DFT results

B3LYP-D4/C-PCM with 12 explicit outer waters gives aqueous [Ti(C6H7O7)(OH)(H2O)3]²⁺ (octahedral, singlet, ligand bound by 1 alcohol O and 1 carboxyl O, protonated at carboxyl O ×3; ligand, in any protonation state: citrate) a mean bond length from Ti to the ligand's alcohol O of 1.824 Å, an average Ti–O(carboxyl) bond length of 2.128 Å, an average Ti–OH bond length of 1.753 Å, an average Ti–Ow bond distance of 2.064 Å, a number of hydrogen bonds donated to outer-sphere water molecules of 9 and a number of hydrogen bonds donated to the solute by outer-shell water molecules of 1.
B3LYP-D4/C-PCM with 12 explicit outer waters predicts that the aqueous [Ti(C₆H₁₁NO₄)(OH)₂] complex (octahedral, singlet, ligand bound by 1 alcohol O, 1 alcohol OH, 1 amine N and 1 carboxyl O, protonated at coordinated alcohol O; ligand, in any protonation state: bicinate) has a mean bond length from Ti to the ligand's alcohol O of 1.853 Å, an average Ti–O(carboxyl) bond length of 2.006 Å, a mean bond length from Ti to the ligand's alcohol OH of 2.183 Å, an avg. d(Ti–N_amine) of 2.305 Å, an average Ti–OH bond length of 1.853 Å and a number of hydrogen bonds donated to outer-sphere water molecules of 3.